Computed values

With r²SCAN, we obtain for La at a Hf site in the (011) twin boundary of the monoclinic HfO2 polymorph (substituting for Hf 3.0 Å from the boundary plane, charge -1, one solute atom per 1.13 nm²) (remark: not checked against measurements; no finite-size charge correction; the two grains differ in potential) a segregation energy E_seg (zero: solute substituting in bulk HfO2, negative: bound) of -0.71 eV.